Simulation summary

Calculations on the recoil ejection of SiCl from the surface of Si0.5Ge0.5(100) (2×1), H-capped on every dimer atom, with 1.6 nm⁻² of the H exchanged for Cl (recoil group: whole SiCl, direction: outward normal, Si-Ge bonds to surface: 3, depth of group's Si below highest atom: 1.94 Å, cell: 1.22 nm², temperature: 0 K) with r²SCAN molecular dynamics (remark: not checked against measurements) yield an estimated residual outward kinetic energy of SiCl after escape, for a recoil energy of 8.05 eV of 0.20 eV and an estimated residual outward kinetic energy of SiCl after escape, for a recoil energy of 8.493 eV of 0.89 eV.